First-principles data

| Formula | Space group | Case | Functional | ΔE$_{hydrolysis}$ (to H$_2$Se) [eV per H₂O] |
|---|---|---|---|---|
| Li2In2GeSe6 | Cc | anion: Se | r²SCAN+rVV10 | 0.20 |
| ordered CdTe$_{0.6}$Se$_{0.4}$ | R3m | anion: Se | rev-vdW-DF2 | 0.51 |